Computed values

Q: What does Boltzmann equation in PET-MAD, on a structure that the potential relaxed and DFT didn't, with Y's mass set to 178.5 give for Y2CO2N2 (P-3m1) (temperature: 300, mass of: Y, mass: 178.5)?
A: The MLIP-BTE ⟨κ_l⟩ at 300 K with one element assigned a different mass is 8.77 W m⁻¹ K⁻¹, the κ_L along the highest-κ_L direction with one element's mass modified (BTE, MLIP, 300 K) is 9.91 W m⁻¹ K⁻¹, the lattice thermal conductivity along the least conductive direction at 300 K (BTE, machine-learned potential, atomic mass of one element changed) is 6.49 W m⁻¹ K⁻¹, the ratio of maximum to minimum directional lattice thermal conductivity at 300 K from the Boltzmann transport equation with a machine learning potential and a modified atomic mass for one element is 1.53, the average isotopically pure lattice thermal conductivity at 300 K (BTE, machine-learning potential, atomic mass of one element changed) is 8.79 W m⁻¹ K⁻¹ and the average fractional linewidth Γ/ω at T = 300 K from the ML-potential phonon BTE with a fictitious mass for one atomic species is 2.08 %.

Q: What does Boltzmann equation in PET-MAD, on a structure that the potential relaxed and DFT didn't, with Sn's mass set to 47.9 give for Ca2Sn3O8 (C2/m) (temperature: 300, mass of: Sn, mass: 47.9)?
A: The MLIP-BTE ⟨κ_l⟩ at 300 K with one element assigned a different mass is 11.01 W m⁻¹ K⁻¹, the κ_L along the highest-κ_L direction with one element's mass modified (BTE, MLIP, 300 K) is 12.88 W m⁻¹ K⁻¹, the lattice thermal conductivity along the least conductive direction at 300 K (BTE, machine-learned potential, atomic mass of one element changed) is 7.45 W m⁻¹ K⁻¹, the ratio of maximum to minimum directional lattice thermal conductivity at 300 K from the Boltzmann transport equation with a machine learning potential and a modified atomic mass for one element is 1.73, the average isotopically pure lattice thermal conductivity at 300 K (BTE, machine-learning potential, atomic mass of one element changed) is 11.14 W m⁻¹ K⁻¹ and the average fractional linewidth Γ/ω at T = 300 K from the ML-potential phonon BTE with a fictitious mass for one atomic species is 1.19 %.

Task: estimate the Boltzmann equation in PET-MAD, on a structure that the potential relaxed and DFT didn't, with Zn's mass set to 24.3 result for zinc oxide (Fm-3m) (temperature: 300, mass of: Zn, mass: 24.3).
Answer: MLIP-BTE ⟨κ_l⟩ at 300 K with one element assigned a different mass 20.25 W m⁻¹ K⁻¹, κ_L along the highest-κ_L direction with one element's mass modified (BTE, MLIP, 300 K) 20.25 W m⁻¹ K⁻¹, lattice thermal conductivity along the least conductive direction at 300 K (BTE, machine-learned potential, atomic mass of one element changed) 20.25 W m⁻¹ K⁻¹, ratio of maximum to minimum directional lattice thermal conductivity at 300 K from the Boltzmann transport equation with a machine learning potential and a modified atomic mass for one element 1.00, average isotopically pure lattice thermal conductivity at 300 K (BTE, machine-learning potential, atomic mass of one element changed) 20.71 W m⁻¹ K⁻¹ and average fractional linewidth Γ/ω at T = 300 K from the ML-potential phonon BTE with a fictitious mass for one atomic species 3.50 %

Q: What does Boltzmann equation in PET-MAD, on a structure that the potential relaxed and DFT didn't, with Na's mass set to 40.1 give for NaZrBO4 (Pnma) (temperature: 300, mass of: Na, mass: 40.1)?
A: The MLIP-BTE ⟨κ_l⟩ at 300 K with one element assigned a different mass is 3.64 W m⁻¹ K⁻¹, the κ_L along the highest-κ_L direction with one element's mass modified (BTE, MLIP, 300 K) is 6.43 W m⁻¹ K⁻¹, the lattice thermal conductivity along the least conductive direction at 300 K (BTE, machine-learned potential, atomic mass of one element changed) is 1.96 W m⁻¹ K⁻¹, the ratio of maximum to minimum directional lattice thermal conductivity at 300 K from the Boltzmann transport equation with a machine learning potential and a modified atomic mass for one element is 3.28, the average isotopically pure lattice thermal conductivity at 300 K (BTE, machine-learning potential, atomic mass of one element changed) is 3.70 W m⁻¹ K⁻¹ and the average fractional linewidth Γ/ω at T = 300 K from the ML-potential phonon BTE with a fictitious mass for one atomic species is 2.38 %.